DFT results

## BaCaFeF7 (P2/c)
r2SCAN+U results
average QTAIM atomic volume of Ba: 23.7 Å³
average QTAIM atomic volume of Ca: 11.3 Å³
average QTAIM atomic volume of Fe: 7.1 Å³
average QTAIM atomic volume of F: 14.2 Å³

## calcium bismuth hydride (Ca2BiH) (P4/nmm)
r2SCAN results
average QTAIM atomic volume of Ca: 15.0 Å³
average QTAIM atomic volume of Bi: 53.8 Å³
average QTAIM atomic volume of H: 11.1 Å³